Simulation summary

Calculations on a vacant N site near the interface of Si₃N₄ on both polar faces of Al₀.₂₅Ga₀.₇₅N (a-Si₃N₄, 5.5 Å from interface 1 on metal-polar Al₀.₂₅Ga₀.₇₅N(0001), site with 3 Si neighbours) with hybrid DFT (HSE06) (remark: one site in one model; the defect moves or rebonds away from this site) yield a net spin moment (charge state 0) of 1 μB, a shortest distance across the vacancy, Si-Si (charge state 0) of 2.37 Å and a largest Hirshfeld spin of one atom, on Si (charge state 0) of 0.28 μB.
With rev-vdW-DF2, we obtain for Ni(CO)4 adsorbed on Si-terminated NiSi2(111) precovered with 5.2 CO per nm² (1.15 nm² cell) a net Bader charge on the adsorbate of -0.03 e, a work function change on adsorption of -0.11 eV and a highest harmonic wavenumber of the adsorbate of 2097 cm-1.
Calculations on an ordered monolayer of the thiol C12H23F3S (R-SH → RS* + ½ H2, R = 12,12,12-trifluorododecyl) on clean Ni(111) (1-molecule cell, 4.81 molecules/nm²) with BEEF-vdW on rev-vdW-DF2 geometries (remark: not checked against measurements; uncertain by about 0.2 μB) yield a change in the ferromagnetic slab's spin moment on coating of -0.4 μB per molecule.
With hybrid DFT (HSE06), we obtain for the (Mg_Al + Be_Al) complex in AlN (charge -1, spin 1/2, about Cs symmetry, nucleus: N with 1 Be at 1.83 Å, 2 Al at 1.90 Å and 1 Mg at 2.20 Å, with the most spin) an isotropic ¹⁴N hyperfine coupling a of 19.5 MHz, an axial ¹⁴N hyperfine coupling b (A∥ = a + 2b) of 31.8 MHz, a quadrupole coupling eQVzz/h of ¹⁴N of 5.37 MHz, a field-gradient asymmetry η of 0.01, a net spin on the atom (in its Voronoi cell) of 0.678 electrons and a net s spin on the atom (in its PAW sphere) of 0.016 electrons.
Calculations on the band of the antisymmetric C-H stretch of CH3 bonded to Si (6 modes per cell) at the reacting site before the step O-SiMe3* + ZrCl4 → O-ZrCl3* + SiMe3Cl (earlier: SiMe3(NMe2) binds at O-H and loses NMe2 as HNMe2) on α-cristobalite SiO2(101) with 4.9 single silanols per nm² (1.6 nm² cell) with r2SCAN+rVV10 (remark: not checked against measurements) yield an infrared intensity (per cell, field normal to the surface) of 17 km/mol.
With LAK on r2SCAN geometries, we obtain for an O atom (bonded to 2 In and 2 Zn; 3.26 Å from the defect) at interstitial H (charge -1; as a hydroxyl; nearest metals Zn at 2.4 Å, Zn at 2.6 Å, Zn at 2.7 Å, Zn at 2.9 Å and Zn at 3.0 Å) in amorphous In-Zn oxide (In:Zn = 1:5) (remark: such values missed their lab check; a learned potential made the glass; it may ionize in a larger cell; metals trap two of the electrons, and in HSE06 such forms are almost never as stable as charge +1) a quadrupole coupling C_Q of ¹⁷O of 2.43 MHz.
Calculations on the gas-phase dissociative ionization e⁻ + IrCp(vtms)(CO) → IrCp(vtms) + CO⁺ + 2 e⁻ (vtms: vinyltrimethylsilane) with B2GP-PLYP-D3(BJ)//ωB97X-D3(BJ) (remark: not checked against measurements) yield a thermochemical threshold energy at 0 K of 16.42 eV.
Calculations on layered hexagonal (held flat) GaN with Zn on 25% of the cation sites and Mo on 8.33% of the cation sites (stress-free, one quasi-random Ga32Zn12Mo4N48 cell) with DFT (LDA) (remark: not checked against measurements) yield a lattice constant a of 3.306 Å and a lattice constant c of 4.694 Å.
With DFT (r2SCAN), we obtain for a free-standing 1.02 nm diameter [100] nanowire of Al3Ti [I4/mmm] (D022 structure, 20 atoms per repeat, as Al15Ti5) (remark: not checked against measurements; magnetic here, unlike the bulk, perhaps spuriously) an excess energy over the bulk crystal (0 K) of 0.757 eV/atom and an excess energy per nominal surface area (0 K) of 1.98 J/m².
With r2SCAN ΔSCF on HSE06 geometries, we obtain for an added Si atom (bonded to 1 O at 1.65 Å and 3 Si at 2.23 to 2.25 Å; 0.2 Å into the amorphous SiO2 from the interface) at Si on C's site (charge 0; 0.2 Å into the amorphous SiO2 from the interface) in a stack of 4H-SiC(11̄00)/SiO₂ interface structure (remark: atoms' shifts narrowly missed their lab check; one small model of the interface; the frozen core made Si's shifts 12% too large in test molecules; includes this model's interface dipole) a core-level Si 2p binding-energy shift (relative to the mean line inside the 4H-SiC without the defect) of -1.20 eV.
With harmonic transition-state theory on optB88-vdW//rev-vdW-DF2, we obtain for the elementary step HCOOH* → COOH* + H* on (CH₃)₃CN-covered Mo(321) with 3.0 preadsorbed (CH₃)₃CN per nm² (surface cell area 1.67 nm²) (remark: the same calculation in rev-vdW-DF2 missed its lab check on clean surfaces' barriers; the layer has a lower arrangement that the search missed; counts from the reactant's rearranged layer; the search may have missed a lower arrangement of the layer; any barrier to entering the layer is left out) a log10 of the reaction probability per collision from the gas (300 °C, if the layer doesn't block it) of 0.0.
With DFT (r2SCAN), we obtain for an O atom (bonded to 1 Ga and 2 Zn; to 2 Ga and 1 Zn without the defect; 3.77 Å from the defect) at interstitial H (charge -1; as a hydroxyl; nearest metals Zn at 2.2 Å, Zn at 2.4 Å, Zn at 2.5 Å, Zn at 2.6 Å and Zn at 2.7 Å) in amorphous Ga-Zn oxide (Ga:Zn = 1:2) (remark: not checked against measurements; a learned potential made the glass; metals trap two of the electrons, and in HSE06 such forms are almost never as stable as charge +1; includes a lasting rearrangement of the glass; without the cell's charged background, about 0.2 eV higher per unit of positive charge; with the core hole its sign may differ) an initial-state O 1s binding-energy shift (relative to its element's mean in the defect-free film) of -0.95 eV and an initial-state O 1s binding-energy shift (relative to the same atom without the defect) of -1.20 eV.
With rev-vdW-DF2//r2SCAN+rVV10, we obtain for the removal of one surface atom as TiI3(g) on initially bare TiN(100), after adsorbing 11.2 I per nm² (0.71 nm² cell) (remark: not checked against measurements; a rebuilt layer, which a real surface needn't reach; an upper bound) a removal energy (at the easiest site found, with any ligands taken from the surface) of 2.08 eV.
Calculations on monoclinic (P21/c) Hf0.5Zr0.5O2 with Zn on 3.12% of the cation sites and W on 3.12% of the cation sites (stress-free, one quasi-random Hf15Zr15ZnWO64 cell) with DFT (LDA) (remark: not checked against measurements) yield a mean optical permittivity of 5.24.
Calculations on wurtzite Zn0.67Mg0.33O with Si on 4.17% of the cation sites and compensating vacancies on 4.17% of the cation sites (stress-free, one quasi-random Zn28Mg16Si2O48 cell, single domain) with DFT (LDA) (remark: not checked against measurements) yield an elastic constant C11 of 190 GPa, an elastic constant C12 of 111 GPa, an elastic constant C13 of 95 GPa, an elastic constant C33 of 167 GPa and an elastic constant C44 of 40 GPa.
Calculations on the gas-phase reaction SiHCl₃ + HBr → SiHBrCl₂ + HCl with ωB97X-D3(BJ) yield a reaction entropy at 298 K and 1 bar of 8.8 J/(mol K) and a zero-point contribution to the reaction enthalpy of 0.5 kJ/mol.
Calculations on the dissociation step [In(CH₂N₅)(CH₃N₅)(OH)(H₂O)₃]⁺ = [In(CH₂N₅)₂(OH)(H₂O)₃] + H⁺ (aqueous) (ligand, in any protonation state: 5-aminotetrazolate) with r2SCAN-D4/SMD//B3LYP-D4 with no outer waters and a literature proton hydration energy (remark: the same calculation in ωB97M-V/SMD missed its lab check; the method's mean absolute error on like measurements is 4.0 log units) yield a pKa at 25 °C of 5.1.
With DD-PBE0 on HSE06 geometries, we obtain for a Mn_Si center in sinoite (Si₂N₂O) (charge 0, spin 3/2, about C1 symmetry, nucleus: Si with 1 O at 1.62 Å and 3 N at 1.71 to 1.73 Å, 3.03 Å from the atom with the most spin) (remark: the isotropic part lacks core polarization) an isotropic ²⁹Si hyperfine coupling a of -5.58 MHz and an axial ²⁹Si hyperfine coupling b (A∥ = a + 2b) of -0.89 MHz.
Calculations on the reaction SiCl3F* → SiCl2F* + Cl* on Si-terminated ZrSi2(021) (axes c < a < b) with harmonic transition-state theory on RPBE//rev-vdW-DF2 (remark: DFT didn't follow the whole path) yield a log10 of the backward rate constant in s⁻¹ (300 °C, per site at unit coverages) of -2.2 and a log10 of the reaction probability per collision from the gas (300 °C) of -11.6.
Calculations on CH₂CHCH₂(ads) on Ni₂Al₃(101̄1) with Al termination with rev-vdW-DF2 (remark: this method missed its lab check) yield a formation energy (against CH4(g) and H2(g)) of 1.60 eV.
Calculations on TiCl4 adsorbed on Al-terminated γ-TiAl(110) precovered with 6.6 C2H5 per nm² (surface cell area 1.37 nm²) with optB88-vdW//rev-vdW-DF2 (remark: the same calculation in rev-vdW-DF2 missed its lab check on clean surfaces; the surface itself rearranges; the program warned about an electronic state; an adsorbed state may be short-lived; may include a further rebuilding of the surface; it binds differently on the clean surface) yield a change in adsorption energy from the clean surface (positive if weaker) of 1.75 eV.
With HISS, we obtain for V_O with 2 added H near the a-ZrO₂/a-SiO₂ interface (d_int = 0.3 Å (in a-ZrO₂, from interface #1)) (remark: one site in one model; a lower structure may be missing; the passivant doesn't stay bonded at the defect; a nearby site is lower; a lower state of another sort isn't counted; an unsure charge correction; not checked against measurements) a binding energy (positive if bound) relative to 2 free H atoms (Fermi level at the VBM of amorphous ZrO2) of 11.27 eV and a binding energy (positive if bound) relative to 2 free H atoms (Fermi level at mid-gap of amorphous ZrO2) of 5.41 eV.
Calculations on the (Hᵢ + Si_N) complex in β-Si₃N₄ (N site surrounded by 3 Si atoms averaging 1.74 Å away, m_tot(q = 0) = 0 μB, m_tot(q = -1) = 1 μB) with DD-r2SCAN (remark: one charge is never the lowest (negative U); such values missed their lab check) yield a relaxation energy (charge 0, from the geometry of charge -1) of 1.83 eV and a relaxation energy (charge -1, from the geometry of charge 0) of 1.12 eV.
With HSE06 on r2SCAN geometries, we obtain for an O atom (bonded to 4 In; 3.51 Å from the defect) at an O vacancy holding two H (charge +2; as one H on metal and a hydroxyl; the missing O was bonded to 3 In; nearest metals In at 2.2 Å, In at 2.3 Å, In at 2.4 Å, In at 3.2 Å and In at 3.2 Å) in amorphous In2O3 (remark: such values missed their lab check; a learned potential made the glass) a quadrupole coupling C_Q of ¹⁷O of -2.82 MHz.
With DFT (PBEsol), we obtain for a single Ru adatom on bare rutile TiO2(110) (unreacted with the surface) (remark: the same calculation in r2SCAN+rVV10 missed its lab check; the intact adatom is only metastable; depends on the slab's thickness) a binding energy against the free atom (positive if bound) of 3.53 eV.
Calculations on a C_Zn center in ZnSe (charge-neutral) with hybrid DFT (HSE06) (remark: from a small supercell, whose images affect the defect strongly) yield a distance from C to Se (the 4 nearest Se) of 2.31 Å and a stretching force constant between C and Se (the 4 nearest Se) of 1.3 eV/Å².
With DFT (r2SCAN), we obtain for an In atom (neighbours O at 2.13, 2.14, 2.15, 2.15, 2.27 and 2.51 Å; nearest metal In at 3.24 Å; 2.68 Å from the defect) at interstitial H (charge +1; as a hydroxyl; nearest metals In at 2.6 Å, In at 2.7 Å, In at 2.7 Å, In at 2.8 Å and In at 2.9 Å) in amorphous indium-zinc oxide (1:1 In:Zn) (remark: such values missed their lab check, which had only other elements; a learned potential made the glass) a quadrupole coupling C_Q of ¹¹⁵In of 227 MHz and a field-gradient asymmetry η of 0.53.
With rev-vdW-DF2, we obtain for subsurface F_i beneath Al/Co-terminated CoAl(110) (least tightly bound of 3 adsorbed F per cell (4.4 per nm²), incorporated at its most favorable site up to 2.15 Å into the slab, with the others kept on the surface) (remark: this method missed its lab check on pure metals) an energy relative to F on the surface of 4.36 eV.
With BEEF-vdW on rescaled rev-vdW-DF2 geometries, we obtain for subsurface interstitial B under the Mo/Si-terminated tetragonal MoSi₂(110) surface (energetically most favourable site up to 2.15 Å into the slab, at 1.9 B atoms per square nanometre) (remark: the same calculation in rev-vdW-DF2 missed its lab check on pure metals; metastable, as a structure with a displaced host atom lies lower) an absorption energy (B taken from gaseous BH3 minus 3/2 H2, negative if exothermic) of -0.14 eV and an energy relative to B on the surface of 0.07 eV.
With DFT (PBEsol), we obtain for Ruddlesden-Popper Sr5Ti4O13 with 1 La for Sr and 1 Sc for Ti in 2 formula units (lowest arrangement found, stress-free, space group P1) (remark: not checked against measurements) a lowest zone-center optical phonon (44-atom cell, no LO-TO splitting) of 46 cm-1 and a highest zone-center optical phonon (44-atom cell, no LO-TO splitting) of 801 cm-1.
Calculations on the gas-phase oxidative addition Rh(hfac)(CO)2 + CH4 → RhH(hfac)(CH3)(CO)2 (hfac: hexafluoroacetylacetonate) with ωB97M-V//ωB97X-D3(BJ) yield a Eckart tunneling factor at the highest transition state (100 °C) of 2, a Eckart tunneling factor at the highest transition state (200 °C) of 1.5, a Eckart tunneling factor at the highest transition state (300 °C) of 1.3 and a Eckart tunneling factor at the highest transition state (400 °C) of 1.2.
With PBE0-D3(BJ)/SMD//B3LYP-D4, we obtain for the aqueous cleavage of the Si-N bond of Si(NHSiH3)2(NH2)-NH2 (a cluster model of silicon nitride) by H2F3⁻ (3 further explicit waters, etchant at 1 mol/L, a second alternative to the lowest path found, associative path) (remark: this method missed its lab check; ωB97M-V's Si-N barriers are far below those from measured etch rates) a Gibbs energy barrier at 25 °C (largest rise from the reactants or any minimum reached first) of 36.7 kJ/mol.